RhPt (#166) | PET-OMat-S (machine-learned potential) (remark: without LO-TO splitting) | highest zone-center phonon frequency 229 cm⁻¹
TaNb2MoP4 (#25) | GGA-PBEsol (remark: without LO-TO splitting) | highest zone-center phonon frequency 413 cm⁻¹
Be3HgZn2Te6 (#156) | r2SCAN meta-GGA (remark: without LO-TO splitting) | highest zone-center phonon frequency 481 cm⁻¹
MgB2GeN4 (#121), uniaxial strain ε = +2.4% along [100] | r2SCAN meta-GGA (remark: without LO-TO splitting) | highest zone-center phonon frequency 930 cm⁻¹
Sc2AlGaN4 (#160) | GGA-PBEsol (remark: without LO-TO splitting) | highest zone-center phonon frequency 705 cm⁻¹
ScIn2N3 (#164) | GGA-PBEsol (remark: without LO-TO splitting) | highest zone-center phonon frequency 585 cm⁻¹
AgGaPH (#156) | GGA-PBEsol (remark: without LO-TO splitting) | highest zone-center phonon frequency 1328 cm⁻¹
TaRuNiZn (#216) | r2SCAN meta-GGA (remark: without LO-TO splitting) | highest zone-center phonon frequency 211 cm⁻¹